Computed values

Compound	Space group	Case	Theory	Remark	Result
SrBaHfVO6	F-43m	spins ferromagnetic	LDA	-	density of states within about 0.4 eV of the Fermi energy 0.347 states/eV per atom; electron spin polarization in an energy window around EF 60.35 %; largest local magnetic moment (spin contribution) 0.726 μB
MgPt4Zn3	I4/mmm	-	r²SCAN	-	heat of formation -0.71 eV per atom
Ba3Fe2GeO9	P-3m1	-	HSE06	doubtful: it includes the strain energy of another functional's geometry	heat of formation -2.02 eV per atom
Hf4InGaN2	P-6m2	-	r²SCAN	-	volume per atom 16.0 A^3/atom
LaBiO3	C2/m	-	mBJ	-	electron effective mass m* 1.28 m_e
K4CuCl5	R3m	-	vdW-DF-C09	-	orientationally averaged effective hole mass (harmonic average) 4.499 m_e
Na2SnBrI3	I4mm	at 1.5 GPa	PET-OMAD-S (machine-learned potential)	-	volume per atom 38.1 A^3/atom
Ag3Cu	Pmmn	-	MACE-MPA-0 (machine-learned potential)	-	bulk modulus B0 91 GPa